Rh (Fm-3m, no. 225), kink in a close-packed, triangular-microfaceted step of type B bounding the (111) terrace, unreconstructed, from the vicinal (17 19 9) surface with kinks 12.0 Å apart and terraces 7.7 Å wide by PBEsol (remark: the same calculation in r2SCAN+rVV10 missed its lab check) => kink formation energy 289 meV, mean distance between thermal kinks (estimated at 25 °C for independent kinks) 10000 nm, mean distance between thermal kinks (estimated at 200 °C for independent kinks) 160 nm, mean distance between thermal kinks (estimated at 400 °C for independent kinks) 20 nm
Pt (Fm-3m), kink in the B step (close-packed, with a triangular microfacet) on the (111) surface, unreconstructed, from the vicinal (13 15 7) surface with kinks 9.7 Å apart and terraces 8.0 Å wide by PBEsol (remark: the same calculation in r2SCAN+rVV10 missed its lab check; not converged with the slab's thickness or the k-mesh) => kink formation energy 312 meV, mean distance between thermal kinks (estimated at 25 °C for independent kinks) 26000 nm, mean distance between thermal kinks (estimated at 200 °C for independent kinks) 290 nm, mean distance between thermal kinks (estimated at 400 °C for independent kinks) 30 nm